PET-MAD-S 1.6 (machine-learned potential) predicts that Ir3Mg2Sb [P-3m1] has a lowest optical phonon at the zone centre (negative if imaginary) of 100.4 cm⁻¹.